DFT results

YAu4Zn3 (R-3m), (10-10) surface, 3.8 Å film by PBEsol -> surface energy 1.2 J/m2
(11$\bar{2}$0) AlGa$_{2}$BAs$_{4}$ surface (R3m, No. 160), 3.9 Å film by PBEsol -> surface energy 0.5 J/m2